Computed values

According to transition-state theory on HSE06-D3(BJ)//r2SCAN+rVV10, the reaction N-H* + MoCl5 → N-MoCl4* + HCl at a full inhibitor layer of acetic acid (bound by AcOH + NH2* → C2H3O2* + NH3; 4.3 per nm²) on amorphous Si3N4 film surface with NH2 and NH site densities of 4.3 and 4.3 nm⁻², respectively (in-plane cell area 1.16 nm², pressure of the gas 10 Pa) (remark: not checked against measurements; a higher saddle may lie on the way; from a constrained structure, not a true saddle; its edge-sharing tetrahedra may be unusually reactive; one patch of a glass that a learned potential made; the by-product is still bonded; the slab has a lower form; with estimated vibrations) has a log10 of the site-normalized net reaction rate in s⁻¹ at 250 °C, with competing channels neglected of 3.5, a log10 of the site-normalized net reaction rate in s⁻¹ at 400 °C, with competing channels neglected of 2.3 and a log10 of the site-normalized net reaction rate in s⁻¹ at 550 °C, with competing channels neglected of 1.6. According to transition-state theory on optB88-vdW//r2SCAN+rVV10, the reaction Ru(tmm)(CO)3 → Ru(tmm)(CO)2* + CO* (Ru(tmm)(CO)3 = tricarbonyl(trimethylenemethane)ruthenium) at a full inhibitor layer of benzenethiol (bound by PhSH → C6H5* + S* + ½ H2; 1.9 per nm²) on bare Ru(0001) surface (in-plane cell area 1.57 nm², pressure of the gas 10 Pa) (remark: not checked against measurements; from a constrained structure, not a true saddle; the inhibitors move aside, over an unknown barrier; the top may be a constrained point on the way into the layer; with estimated vibrations) has a log10 of the site-normalized net reaction rate in s⁻¹ at 150 °C, with competing channels neglected of -4.1, a log10 of the site-normalized net reaction rate in s⁻¹ at 250 °C, with competing channels neglected of -3.5 and a log10 of the site-normalized net reaction rate in s⁻¹ at 350 °C, with competing channels neglected of -3.1. According to transition-state theory on rev-vdW-DF2//r2SCAN+rVV10, the reaction AcOH → OAc* + H* (by O-H scission; AcOH = acetic acid) on amorphous HfO2 with 6.7 OH/nm² (in-plane cell area 1.19 nm², pressure of the gas 10 Pa) (remark: this method missed its lab check on sticking probabilities; no saddle was found; one patch of a glass that a learned potential made; other bonds change too; the product can fall back, so it assumes a further step that takes 1 s) has a log10 of the site-normalized net reaction rate in s⁻¹ at 150 °C, with competing channels neglected of 1.5, a log10 of the site-normalized net reaction rate in s⁻¹ at 250 °C, with competing channels neglected of -1.3, a log10 of the site-normalized net reaction rate in s⁻¹ at 350 °C, with competing channels neglected of -3.3 and a log10 of the site-normalized net reaction rate in s⁻¹ at 450 °C, with competing channels neglected of -4.6. According to transition-state theory on r2SCAN+rVV10, the reaction HfCl4 → HfCl3* + Cl* at a full inhibitor layer of methanethiol (bound by MeSH → CH3S* + ½ H2; 8.1 per nm²), less one molecule per cell, on bare W(110) surface (in-plane cell area 1.48 nm², pressure of the gas 10 Pa) (remark: not checked against measurements; a higher saddle may lie on the way; a lower path may exist; a product has no bond to the surface, and might desorb; an unconfirmed saddle; other bonds change too; the inhibitors move aside, over an unknown barrier; the product can fall back, so it assumes a further step that takes 1 s; the reference layer relaxed to a lower form; with estimated vibrations) has a log10 of the site-normalized net reaction rate in s⁻¹ at 150 °C, with competing channels neglected of -6.7, a log10 of the site-normalized net reaction rate in s⁻¹ at 250 °C, with competing channels neglected of -8.1 and a log10 of the site-normalized net reaction rate in s⁻¹ at 350 °C, with competing channels neglected of -9.0. According to transition-state theory on HSE06-D3(BJ)//r2SCAN+rVV10, the reaction O-H* + CoCp2 → O-Co(C5H5)* + CpH (CoCp2 = bis(cyclopentadienyl)cobalt) at a full inhibitor layer of bis(dimethylamino)dimethylsilane (bound by SiMe2(NMe2)2 + H* → SiC4H12N* + C2H7N; 2.1 per nm²), less one molecule per cell, on amorphous SiO2 with 4.1 OH/nm² (in-plane cell area 1.45 nm², pressure of the gas 10 Pa) (remark: not checked against measurements; from a constrained structure, not a true saddle; one patch of a glass that a learned potential made; the reference layer relaxed to a lower form; the slab has a lower form; with estimated vibrations) has a log10 of the site-normalized net reaction rate in s⁻¹ at 150 °C, with competing channels neglected of -12.1, a log10 of the site-normalized net reaction rate in s⁻¹ at 250 °C, with competing channels neglected of -10.0 and a log10 of the site-normalized net reaction rate in s⁻¹ at 350 °C, with competing channels neglected of -8.5. According to transition-state theory on HSE06-D3(BJ)//r2SCAN+rVV10, the reaction O-H* + MoO2Cl2 → O-MoO2Cl* + HCl at a full inhibitor layer of HCOOH (bound by HCOOH + OH* → CHO2* + H2O; 4.5 per nm²) on amorphous Al2O3 with 7.2 OH/nm² (in-plane cell area 1.11 nm², pressure of the gas 10 Pa) (remark: not checked against measurements; an unconfirmed saddle; one patch of a glass that a learned potential made; the slab has a lower form; with estimated vibrations) has a log10 of the site-normalized net reaction rate in s⁻¹ at 250 °C, with competing channels neglected of -6.5, a log10 of the site-normalized net reaction rate in s⁻¹ at 400 °C, with competing channels neglected of -5.2 and a log10 of the site-normalized net reaction rate in s⁻¹ at 550 °C, with competing channels neglected of -4.4. At the transition-state theory on rev-vdW-DF2//r2SCAN+rVV10 level, the reaction Ru(EtCp)2 → Ru(EtCp)* + EtCp* (Ru(EtCp)2 = bis(ethylcyclopentadienyl)ruthenium) at a full inhibitor layer of aniline (bound by aniline → C6H6N* + ½ H2; 2.6 per nm²) on bare Mo(110) surface (in-plane cell area 1.54 nm², pressure of the gas 10 Pa) (remark: not checked against measurements; from a constrained structure, not a true saddle; its electronic state is in doubt; the final products' energy is unknown; with estimated vibrations) shows a log10 of the site-normalized net reaction rate in s⁻¹ at 150 °C, with competing channels neglected of -71.3, a log10 of the site-normalized net reaction rate in s⁻¹ at 250 °C, with competing channels neglected of -57.9 and a log10 of the site-normalized net reaction rate in s⁻¹ at 350 °C, with competing channels neglected of -48.8.